Computed values

## monoclinic zirconium dioxide (P2₁/c), C–N complex (C_O–N_O), charge 0, spin 1/2, on the O site with 4 Zr at a mean 2.21 Å and the O site with 3 Zr at a mean 2.09 Å, about C1 symmetry, nucleus: C with 1 N at 1.41 Å and 4 Zr at 2.13 to 2.46 Å, part of the defect, 1.41 Å from the atom with the most spin
HSE06 results
remark: this charge is never the stable one
¹³C hyperfine tensor eigenvalue with the smallest absolute value: -25.1 MHz
intermediate-magnitude principal value of the ¹³C hyperfine tensor: -25.6 MHz
principal ¹³C hyperfine coupling constant of largest magnitude: 65.7 MHz
core-polarization contribution to the ¹³C isotropic hyperfine coupling constant: -33.9 MHz

## Ge vacancy near the interface between SiO₂ and relaxed Si₀.₂₅Ge₀.₇₅(001), 9.0 Å into the Si0.25Ge0.75 from interface 2, at a site bonded to 3 Ge + 1 Si
HSE06 results
remark: one site in one model; a nearby site is lower; a lower state of another sort isn't counted; not converged with the cell's size; this method missed its lab check
-1/-2 trap level above the Si₀.₂₅Ge₀.₇₅ valence band edge: 0.37 eV
trap depth below the Si₀.₂₅Ge₀.₇₅ conduction band edge, -1/-2 transition: 0.46 eV
(-1/-2) charge transition level above the a-SiO₂ VBM: 4.73 eV
(-1/-2) charge transition level below the CBM of amorphous SiO₂: 2.74 eV

## aqueous-phase breaking of the Si-H bond of SiH₂(OH)-H by the F⁻ ion, 3 further explicit waters, etchant at 1 mol/L, an alternative to the lowest path found, associative path
ωB97M-V/C-PCM//B3LYP-D4 results
remark: this method missed its lab check
activation free energy at 25 °C (largest rise from the reactants or any earlier minimum): 80.0 kJ mol⁻¹

## hydroxylated monoclinic HfO₂(1̄11) surface bearing 2.3 terminal OH and 2.3 bridging OH per nm², reaction O-H* + SnCl4 → O-SnCl3* + HCl (first ligand exchange), 1.31 nm² cell
HSE06-D3(BJ)//r²SCAN+rVV10 results
calculated electronic gap of the thin slab model with its surface states prior to the reaction step: 5.93 eV
pre-reaction HOMO level of the slab relative to E_vac: -7.75 eV
vacuum-referenced LUMO level of the slab prior to the reaction: -1.82 eV
calculated gap between the highest occupied and lowest unoccupied levels of the reacted thin slab (surface states included, any gaseous product removed): 5.04 eV
highest occupied level of the slab relative to the vacuum level after the reaction and removal of any gaseous product: -8.35 eV
E_LUMO of the reacted slab vs. vacuum (any gas-phase product removed): -3.30 eV

## W-site Ru at the symmetric tilt grain boundary with (112) boundary plane and [11̄0] tilt axis in C11b WSi₂, substituting on the most open W site, one solute atom per 0.82 nm²
r2SCAN results
remark: not checked against measurements
solute binding energy relative to a substitutional site in bulk WSi₂, negative if bound: 0.12 eV

## an SnS-type monolayer of Si2SeTe (Si and Se above, Si and Te below), in a form with no polar shift, on its own relaxed lattice
PBEsol results
remark: not checked against measurements; the gap closes away from the polar form, so it's sensitive to the k-mesh; the gap closes, so it's sensitive to the k-mesh
total energy minus that of the polar form: 51.76 meV per 4-atom cell

## rupture of the Si–N linkage of Si(NHSiH₃)(OH)₂-NHSiH₃, a molecular model of silicon nitride, by HF together with HCl in aqueous medium, 3 further explicit waters, etchant at 1 mol/L, its parts already together, associative path
LC-ωPBE-D3(BJ)/SMD//B3LYP-D4 results
remark: this method missed its lab check
free energy of the pre-reaction complex with respect to the isolated reactants at 25 °C: 1.1 kJ mol⁻¹
ΔG‡(TS1) relative to separated reactants (Si–F formation + 3 H transfers, 25 °C): 24.8 kJ mol⁻¹
relative Gibbs energy of the intermediate adduct (25 °C, separated reactants taken as zero): -18.5 kJ mol⁻¹
relative free energy of TS2 at 25 °C (Si-N cleavage, separated reactants taken as zero): -2.2 kJ mol⁻¹
relative Gibbs energy of the post-reaction complex (25 °C, separated reactants as zero): -64.5 kJ mol⁻¹

## intermediate in the gas-phase ligand metathesis TaBr₅ + BCl₃ → TaBr₄Cl + BBrCl₂, singlet, with both the old and the new bonds
PW6B95-D3(BJ)//ωB97X-D3(BJ) results
remark: not checked against measurements
H − H(separated reactants) at 298 K: 0.2 kJ mol⁻¹